Calculated properties

Q: What does r²SCAN+rVV10 give for KSn<sub>2</sub>Cl<sub>5</sub> (I4/mcm, no. 140)?
A: The volume is 26.9 A^3/atom.

Q: What does r²SCAN+rVV10 give for CsInO<sub>2</sub> (I-42d, no. 122)?
A: The volume is 20.5 A^3/atom.

Task: estimate the r²SCAN result for BaZr<sub>2</sub>P<sub>3</sub> (P-3m1, no. 164).
Answer: volume 22.5 A^3/atom

Q: What does r²SCAN+rVV10 give for KSnSeCl (Pmn21)?
A: The volume is 29.0 A^3/atom.